Computed values

| Compound | Space group | Functional | Shear modulus of elasticity [GPa] | Elastic modulus (E) [GPa] |
|---|---|---|---|---|
| Ba2In7Ge | P-4m2 | r2SCAN meta-GGA | 17 | 45 |